[GGA-PBEsol] Mg2Cd2STe3 [No. 25], In_Cd (next to 4 Te), 1 of 8 replaced (remark: doubtful): net magnetic moment of the simulation cell (spin only) = 0.496 μB, maximum site-projected spin moment = 0.112 μB
[HSE03] ordered Ga0.4In0.6As [No. 8], V_As⁰ (site 4 of 5), 40 atoms/cell (remark: doubtful): net magnetic moment of the simulation cell (spin only) = 0.500 μB, maximum site-projected spin moment = 0.037 μB